DFT results

When monoclinic Cu₂NiO₂ (C2/c, No. 15) (ferromagnetic alignment) is calculated with LDA+U, the net magnetic moment μ is 0.4 Bohr magnetons per atom.
We ran PBEsol on hexagonal CoPd₅ (P-62m, No. 189) (ferromagnetic alignment) and found that its net magnetic moment μ is 0.7 Bohr magnetons per atom.
We ran r2SCAN+rVV10 on trigonal Mo₂Zr₂S₅Te₃ (P3m1, No. 156) (keeping the Mo₂W₂S₅Te₃ lattice) and found that its net magnetic moment μ is 0.1 Bohr magnetons per atom.
When tetragonal Ta₅WFe₄ (P4/mmm, No. 123) (external pressure of 3 GPa) is calculated with HSE06, the net magnetic moment μ is 0.5 Bohr magnetons per atom.
When monoclinic Fe₆CoNi₅ (P2/m, No. 10) (external pressure of 9 GPa) is calculated with PBEsol, the net magnetic moment μ is 1.6 Bohr magnetons per atom.
When tetragonal Pd₉Ni₂Au (P4/mmm, No. 123) (external pressure of 12 GPa) is calculated with AM05+SOC, the net magnetic moment μ is 0.3 Bohr magnetons per atom.
We ran HISS on tetragonal NpNi₂Si₂ (I4/mmm, No. 139) and found that its net magnetic moment μ is 0.0 Bohr magnetons per atom.
When Cr3FeS4 (I-42m) (on the lattice of Cu3FeS4) is calculated with HSE06, the net magnetic moment μ is 1.8 Bohr magnetons per atom.
When HfNbVTe6 (P3m1) is calculated with rev-vdW-DF2, the net magnetic moment μ is 0.1 Bohr magnetons per atom.
We ran LDA on Rh4Fe (R-3m) (at 8 GPa) and found that its net magnetic moment μ is 0.5 Bohr magnetons per atom.
We ran PBEsol on orthorhombic Co₇Pt (Fmm2, No. 42) (keeping the Ru₇Pt lattice) and found that its net magnetic moment μ is 1.6 Bohr magnetons per atom.
When orthorhombic Mn₅Co₆Ge (Immm, No. 71) (-2% uniaxial strain parallel to [001]) is calculated with PBEsol, the net magnetic moment μ is 1.7 Bohr magnetons per atom.
When cubic Co₃IrN (Pm-3m, No. 221) is calculated with PBEsol+SOC, the net magnetic moment μ is 0.9 Bohr magnetons per atom.
We ran r²SCAN on Pt3Ni4Cu (I4/mmm) (at 10 GPa) and found that its net magnetic moment μ is 0.5 Bohr magnetons per atom.
When Fe2CoNi (P4/mmm) (on the lattice of Fe2NiPt) is calculated with PBEsol, the net magnetic moment μ is 1.9 Bohr magnetons per atom.
We ran r2SCAN+rVV10 on Pb2RuTaO6 (P4/mmm) (+2% biaxial strain in the (110) plane) and found that its net magnetic moment μ is 0.1 Bohr magnetons per atom.
We ran WC on tetragonal cobalt oxyfluoride (P4₁2₁2, No. 92) (remark: not the ground state) and found that its net magnetic moment μ is 0.7 Bohr magnetons per atom.
We ran PBEsol on cubic MnHfF₆ (Fm-3m, No. 225) (uudd state) and found that its net magnetic moment μ is 0.0 Bohr magnetons per atom.
We ran PBEsol+SOC on trigonal Hg₂Mn₂SeTe₃ (P3m1, No. 156) and found that its net magnetic moment μ is 1.2 Bohr magnetons per atom.
We ran PBEsol+SOC on hexagonal UFeSn (P-62m, No. 189) (remark: doubtful) and found that its net magnetic moment μ is 0.0 Bohr magnetons per atom.
When orthorhombic Fe₅Ir (Cmmm, No. 65) (external pressure of 5 GPa) is calculated with r2SCAN-L, the net magnetic moment μ is 2.2 Bohr magnetons per atom.
When NiZn (Pm-3m) (on the lattice of NiNb) is calculated with PBEsol, the net magnetic moment μ is 0.0 Bohr magnetons per atom.
When monoclinic TiTa₂VS₈ (P2/m, No. 10) is calculated with BEEF-vdW, the net magnetic moment μ is 0.1 Bohr magnetons per atom.
We ran HSE12s on RbCr5S8 (C2/m) (+1.5% biaxial strain in the (001) plane) and found that its net magnetic moment μ is 1.1 Bohr magnetons per atom.
When orthorhombic Co₄Pd₃Ni (Immm, No. 71) is calculated with r²SCAN, the net magnetic moment μ is 1.2 Bohr magnetons per atom.
We ran HSE06 on monoclinic FePt₂Pd₆ (C2/m, No. 12) (shear strain of +1.5% between the [001] and [010] directions) and found that its net magnetic moment μ is 0.7 Bohr magnetons per atom.
When tetragonal CrPt₅ (P4/mmm, No. 123) is calculated with optB88-vdW, the net magnetic moment μ is 0.1 Bohr magnetons per atom.
When tetragonal Mn₂RuAuSb₂ (P-4m2, No. 115) (+3% uniaxial strain parallel to [110]) is calculated with PBEsol, the net magnetic moment μ is 1.2 Bohr magnetons per atom.
We ran PBEsol on orthorhombic Sc₂MnCuCd₄ (Amm2, No. 38) and found that its net magnetic moment μ is 0.4 Bohr magnetons per atom.
We ran HSE06 on trigonal FePbTeO₆ (P312, No. 149) and found that its net magnetic moment μ is 0.2 Bohr magnetons per atom.
We ran r²SCAN on orthorhombic CoNi₄Cu₃ (Cmmm, No. 65) and found that its net magnetic moment μ is 0.5 Bohr magnetons per atom.
When tetragonal Ba₃Mn₂S₆ (I4/mmm, No. 139) (AFM, alternating (110) planes) is calculated with BEEF-vdW, the net magnetic moment μ is 0.0 Bohr magnetons per atom.